At the DFT (PBEsol) level, S₂SeZn₃ (P2/m, No. 10) shows a mean distance between the zinc site and the 6 closest atoms of 2.600 Å.

At the DFT (PBEsol) level, the zinc copper gallium oxide Zn₄CuGaO₆ (P2/m, No. 10) shows a mean distance between the zinc site and the 6 closest atoms of 2.154 Å.

At the r2SCAN meta-GGA level, zinc tetraphosphide (P2₁/c, No. 14) shows a mean distance between the zinc site and the 6 closest atoms of 2.624 Å.

At the DFT (PBEsol) level, Zn4SSe2Te (C2/m) shows a mean distance between the zinc site and the 6 closest atoms of 2.669 Å.